gas-phase reaction CoI2 → CoI + I
functional: PBE0-D3(BJ)
remark: spin-orbit coupling is treated only roughly
Co-L bond length in the reactant (L = leaving ligand, bound through I): 2.408 Å
total Wiberg-Mayer bond order to the dissociating ligand: 0.79
relaxed force constant (1/compliance constant) of the scissile bond: 177 N/m
total Bader charge of the departing ligand in the reactant complex: -0.43 e
De to unrelaxed fragments: 319 kJ mol⁻¹